Calculated properties

With r²SCAN + spin-orbit coupling, we obtain for gold scandium tin telluride (AuScSnTe3) (space group P2_1/m) (remark: The undoped crystal's own electrons and holes change the coefficient by 10 μV/K or more up to 10¹⁹ per cm³ at 600 K and up to 10²⁰ at 900 K, and the second set's often at heavier doping and lower temperature too. Those values hang on the gap, and on giving electrons and holes the same relaxation time. r2SCAN usually makes a gap too narrow. HSE06 gives these bands a gap of 0.54 eV) a σ/τ (undoped, best-conducting axis, 300 K) of 0.019 ×10¹⁸ per Ω m s, a σ/τ (undoped, best-conducting axis, 600 K) of 0.76 ×10¹⁸ per Ω m s, a σ/τ (undoped, best-conducting axis, 900 K) of 3.5 ×10¹⁸ per Ω m s, a relaxation-time-normalized conductivity at 300 K (undoped, second-highest principal value) of 0.017 ×10¹⁸ per Ω m s, a relaxation-time-normalized conductivity at 600 K (undoped, second-highest principal value) of 0.74 ×10¹⁸ per Ω m s and a relaxation-time-normalized conductivity at 900 K (undoped, second-highest principal value) of 2.9 ×10¹⁸ per Ω m s.

Calculations on marcasite-type RuAs2 with r²SCAN yield a thermal expansion coefficient along the a axis at 300 K of 7.2 ppm/°C, a linear thermal expansion coefficient αb at 300 K of 6.8 ppm/°C and a linear thermal expansion coefficient along the c axis at 300 K of 5.8 ppm/°C.